[PET-OMat-S (machine-learned potential)] niobium titanium carbide NbTi₅C₆ [P-3m1, No. 164]: shear modulus (Hill average) = 167.9 GPa, Young's modulus (Hill average) = 412.2 GPa, elastic constant C11 = 474.0 GPa, elastic constant C12 = 138.5 GPa, elastic constant C13 = 148.2 GPa, elastic constant C33 = 452.6 GPa
[DFT (LDA)] AgIn₂PSe₂ [I-4m2, No. 119]: shear modulus (Hill average) = 17.73 GPa, Young's modulus (Hill average) = 48.75 GPa, elastic constant C11 = 95.15 GPa, elastic constant C12 = 40.78 GPa, elastic constant C13 = 57.54 GPa, elastic constant C33 = 83.32 GPa
[SevenNet-0 (machine-learned potential)] Zr2GaSb3 [P-4m2]: shear modulus (Hill average) = 14.30 GPa, Young's modulus (Hill average) = 40.78 GPa, elastic constant C11 = 112.1 GPa, elastic constant C12 = 86.64 GPa, elastic constant C13 = 69.86 GPa, elastic constant C33 = 151.3 GPa
[PET-OMat-S (machine-learned potential)] BaAgIBr₂ [C2/m, No. 12]: shear modulus (Hill average) = 6.96 GPa, Young's modulus (Hill average) = 18.70 GPa, highest zone-centre vibration of the computed cell = 134.4 cm⁻¹, energy of mixing from BaAgI3 and BaAgBr3 in the C2/m structure = 11.10 meV/atom, Poisson's ratio (Hill average) = 0.344, longitudinal speed of sound in a polycrystal = 2.507 km/s
[MACE-MPA-0 (machine-learned potential)] Li₂HgSnSeTe₃ [Cm, No. 8]: shear modulus (Hill average) = 9.41 GPa, Young's modulus (Hill average) = 24.88 GPa, Poisson's ratio (Hill average) = 0.323, longitudinal speed of sound in a polycrystal = 2.639 km/s, transverse speed of sound in a polycrystal = 1.351 km/s, elastic Debye temperature = 141.9 K
[SevenNet-l3i5 (machine-learned potential)] intermetallic Zr₂MoAg [P4/mmm, No. 123] (remark: doubtful: it relaxed to a cell whose proportions differ from the given one's by over 8%): shear modulus (Hill average) = 22.59 GPa, Young's modulus (Hill average) = 63.57 GPa, elastic constant C11 = 140.4 GPa, elastic constant C12 = 100.7 GPa, elastic constant C13 = 101.6 GPa, elastic constant C33 = 139.1 GPa
[PET-OMAD-S (machine-learned potential)] Zn2Sn2SbP3 [C2]: shear modulus (Hill average) = 31.18 GPa, Young's modulus (Hill average) = 80.18 GPa, highest zone-centre vibration of the computed cell = 329.5 cm⁻¹, energy of mixing from ZnSnP2 and ZnSnSb2 in the I-42d structure = 26.39 meV/atom, Poisson's ratio (Hill average) = 0.286, longitudinal speed of sound in a polycrystal = 4.552 km/s
[PET-OMat-S (machine-learned potential)] intermetallic Mg₄AuTl [I422, No. 97]: shear modulus (Hill average) = 11.34 GPa, Young's modulus (Hill average) = 31.38 GPa, elastic constant C11 = 63.80 GPa, elastic constant C12 = 47.33 GPa, elastic constant C13 = 34.61 GPa, elastic constant C33 = 51.50 GPa
[MACE-MPA-0 (machine-learned potential)] YCo₂BGe [I4mm, No. 107]: shear modulus (Hill average) = 71.08 GPa, Young's modulus (Hill average) = 177.5 GPa, elastic constant C11 = 216.0 GPa, elastic constant C12 = 61.07 GPa, elastic constant C13 = 87.56 GPa, elastic constant C33 = 159.4 GPa
[DFT (LDA)] LaAlSeS [Pm, No. 6]: shear modulus (Hill average) = 42.44 GPa, Young's modulus (Hill average) = 106.7 GPa, Poisson's ratio (Hill average) = 0.257, longitudinal speed of sound in a polycrystal = 5.017 km/s, transverse speed of sound in a polycrystal = 2.870 km/s
[PET-OMAD-S (machine-learned potential)] ordered Hg₀.₅Zn₀.₅S [P3m1, No. 156]: shear modulus (Hill average) = 22.08 GPa, Young's modulus (Hill average) = 59.49 GPa, elastic constant C11 = 89.39 GPa, elastic constant C12 = 49.95 GPa, elastic constant C13 = 46.77 GPa, elastic constant C33 = 123.2 GPa
[SevenNet-0 (machine-learned potential)] potassium lutetium indium oxide K₂LuInO₄ [P2/m, No. 10]: shear modulus (Hill average) = 44.54 GPa, Young's modulus (Hill average) = 114.0 GPa, Poisson's ratio (Hill average) = 0.279, longitudinal speed of sound in a polycrystal = 4.987 km/s, transverse speed of sound in a polycrystal = 2.760 km/s, elastic Debye temperature = 368.5 K
[DFT-PBEsol] LiScSn2O6 [R3]: shear modulus (Hill average) = 74.13 GPa, Young's modulus (Hill average) = 189.4 GPa, elastic constant C11 = 248.2 GPa, elastic constant C12 = 103.4 GPa, elastic constant C13 = 88.99 GPa
[SevenNet-0 (machine-learned potential)] Ca₂TaNO₃ [Cmcm, No. 63]: shear modulus (Hill average) = 66.36 GPa, Young's modulus (Hill average) = 169.0 GPa, Poisson's ratio (Hill average) = 0.273, longitudinal speed of sound in a polycrystal = 6.220 km/s, transverse speed of sound in a polycrystal = 3.474 km/s, elastic Debye temperature = 478.4 K
[DFT-PBEsol] CaAsN [P2₁/m, No. 11]: shear modulus (Hill average) = 35.34 GPa, Young's modulus (Hill average) = 89.87 GPa, Poisson's ratio (Hill average) = 0.272, longitudinal speed of sound in a polycrystal = 5.323 km/s, transverse speed of sound in a polycrystal = 2.982 km/s, elastic Debye temperature = 377.3 K
[MACE-MPA-0 (machine-learned potential)] Pb6CdSTe6 [R3m]: shear modulus (Hill average) = 16.99 GPa, Young's modulus (Hill average) = 44.70 GPa, elastic constant C11 = 60.11 GPa, elastic constant C12 = 30.15 GPa, elastic constant C13 = 30.57 GPa, elastic constant C33 = 59.83 GPa
[SevenNet-0 (machine-learned potential)] intermetallic HfFe₅ [Cmmm, No. 65] (remark: doubtful: it relaxed to a cell whose proportions differ from the given one's by over 8%): shear modulus (Hill average) = 25.69 GPa, Young's modulus (Hill average) = 72.40 GPa, Poisson's ratio (Hill average) = 0.409, longitudinal speed of sound in a polycrystal = 4.124 km/s, transverse speed of sound in a polycrystal = 1.616 km/s, elastic Debye temperature = 232.7 K
[DFT-r2SCAN] ZrTiSi₂O₈ [Immm, No. 71]: shear modulus (Hill average) = 143.9 GPa, Young's modulus (Hill average) = 364.6 GPa, Poisson's ratio (Hill average) = 0.267, longitudinal speed of sound in a polycrystal = 9.918 km/s, transverse speed of sound in a polycrystal = 5.591 km/s
[Stillinger-Weber (force field)] Hg4CdSe2Te3 [Imm2]: shear modulus (Hill average) = 17.11 GPa, Young's modulus (Hill average) = 45.66 GPa, Poisson's ratio (Hill average) = 0.334, longitudinal speed of sound in a polycrystal = 2.985 km/s, transverse speed of sound in a polycrystal = 1.491 km/s, elastic Debye temperature = 157.8 K
[DFT-PBEsol] CuGaSTe [I2₁2₁2₁, No. 24]: shear modulus (Hill average) = 29.82 GPa, Young's modulus (Hill average) = 78.10 GPa, Poisson's ratio (Hill average) = 0.309, longitudinal speed of sound in a polycrystal = 4.449 km/s, transverse speed of sound in a polycrystal = 2.337 km/s, elastic Debye temperature = 276.6 K
[PET-OMAD-S (machine-learned potential)] Ge₂MgS₂Te [P3m1, No. 156]: shear modulus (Hill average) = 22.65 GPa, Young's modulus (Hill average) = 58.73 GPa, elastic constant C11 = 96.68 GPa, elastic constant C12 = 35.84 GPa, elastic constant C13 = 29.58 GPa, elastic constant C33 = 61.50 GPa
[DFT-PBEsol] CsAgLi₂Sn₂S₄ [Cm, No. 8]: shear modulus (Hill average) = 3.97 GPa, Young's modulus (Hill average) = 10.49 GPa, Poisson's ratio (Hill average) = 0.322, longitudinal speed of sound in a polycrystal = 2.048 km/s, transverse speed of sound in a polycrystal = 1.050 km/s
[MACE-MPA-0 (machine-learned potential)] rubidium potassium silver telluride RbKAg₂Te₂ [P-3m1, No. 164]: shear modulus (Hill average) = 11.99 GPa, Young's modulus (Hill average) = 30.19 GPa, elastic constant C11 = 63.10 GPa, elastic constant C12 = 29.19 GPa, elastic constant C13 = 7.25 GPa, elastic constant C33 = 18.52 GPa
[PET-OMat-S (machine-learned potential)] intermetallic Zn₉AlGa₂ [P-1, No. 2] (remark: doubtful: it relaxed to a cell whose proportions differ from the given one's by over 8%): shear modulus (Hill average) = 10.96 GPa, Young's modulus (Hill average) = 30.52 GPa, highest zone-centre vibration of the computed cell = 282.8 cm⁻¹, energy of mixing from Zn3Al and Zn3Ga in the C2/m structure = 0.390 meV/atom, Poisson's ratio (Hill average) = 0.392, longitudinal speed of sound in a polycrystal = 3.086 km/s